Computed values

compound, case, theory, remark, energy released on adsorbing a free atom from vacuum (positive if exothermic) [eV]
single Pd adatom on bare C54-TiSi2(001), not restricted to non-reactive adsorption, RPBE, "the same calculation in r2SCAN+rVV10 missed its lab check; may include a change of the surface itself; it reacts with the surface, and a lower structure may well be missing; the thin slab distorts; the surface is metastable, as it has a lower form", 4.12
Sb adatom on bare InP(110), "adsorption only, no surface reaction", r2SCAN+rVV10, this method missed its lab check, 2.02
single Ru atom adsorbed on 4H-SiC(0001) whose top-layer Si atoms each carry one H, not restricted to non-reactive adsorption, DFT (PBEsol), "the same calculation in r2SCAN+rVV10 missed its lab check; it reacts with the surface, and a lower structure may well be missing", 5.08
a single Pd adatom on α-cristobalite SiO2(101) with 4.9 F per nm², unreacted with the surface, DFT (PBEsol), the same calculation in r2SCAN+rVV10 missed its lab check; an atom lies within the surface, 0.93
lone Bi adatom on the hydroxylated α-Al2O3(0001) surface at a bridging-OH density of 15.3 nm⁻², "adsorption only, no surface reaction", rev-vdW-DF2, the same calculation in r2SCAN+rVV10 missed its lab check, 0.52
single Re adatom supported on a MoSe2 monolayer sheet, "adsorption only, no surface reaction", rev-vdW-DF2, the same calculation in r2SCAN+rVV10 missed its lab check; rests on an intact structure that is metastable against reacting with the surface, 1.39
"a single In adatom on θ-TaN(0001), with a full layer of NH in the places of the next N", unreacted with the surface, RPBE, the same calculation in r2SCAN+rVV10 missed its lab check; an idealized termination, 1.17
single Ru adatom supported on a MoTe2 monolayer sheet, "adsorption only, no surface reaction", HSE06+D3(BJ)//r2SCAN+rVV10, the same calculation in r2SCAN+rVV10 missed its lab check; an atom lies within the surface; the program warned about an electronic state, 4.04
a single Mg adatom on bare monoclinic HfO2(-111), unreacted with the surface, rev-vdW-DF2, the same calculation in r2SCAN+rVV10 missed its lab check; rests on an intact structure that is metastable against reacting with the surface, 0.77
single Mg adatom on bare rutile TiO2(110), "adsorption only, no surface reaction", DFT (PBEsol), the same calculation in r2SCAN+rVV10 missed its lab check; depends on the slab's thickness, 2.34
zinc adatom on tantalum (110), "adsorption only, no surface reaction", RPBE, the same calculation in r2SCAN+rVV10 missed its lab check, 1.18
Sb adatom on bare NiAl(110), "adsorption only, no surface reaction", r2SCAN+rVV10, this method missed its lab check, 3.72
"single Re adatom on a free monolayer of MoS2, with one top S in 16 missing", "adsorption only, no surface reaction", DFT (PBEsol), the same calculation in r2SCAN+rVV10 missed its lab check, 5.13
lone In adatom on TiN(111) with a complete NH adlayer where the next N atoms would sit, "adsorption only, no surface reaction", DFT (PBEsol), the same calculation in r2SCAN+rVV10 missed its lab check; an idealized termination, 2.10